DFT results

DFT (r2SCAN) run on hexagonal Hf6NiGa2 [P-62m, no. 189] finished: modulus of rigidity = 74 GPa, elastic modulus = 186 GPa
DFT (r2SCAN) run on Ir2InB2 [I4/mmm] finished: modulus of rigidity = 73 GPa, elastic modulus = 194.4 GPa
r2SCAN+rVV10 run on rhombohedral K4BeAs2 [R-3m, no. 166] finished: modulus of rigidity = 8 GPa, elastic modulus = 21 GPa
r2SCAN+U run on rhombohedral LiFe2Rh3O8 [R3m, no. 160] finished: modulus of rigidity = 56 GPa, elastic modulus = 152 GPa
r2SCAN+U run on triclinic Ti2V4O9 [P-1, no. 2] finished: modulus of rigidity = 95 GPa, elastic modulus = 248 GPa
DFT (r2SCAN) run on tetragonal TaAu [P4/mmm, no. 123] finished: modulus of rigidity = 83 GPa, elastic modulus = 221 GPa
r2SCAN+rVV10 run on hexagonal RbAuTe [P6_3/mmc, no. 194] finished: modulus of rigidity = 18 GPa, elastic modulus = 45 GPa
DFT (r2SCAN) run on tetragonal MgCoZn [P4_122, no. 91] finished: modulus of rigidity = 54 GPa, elastic modulus = 137 GPa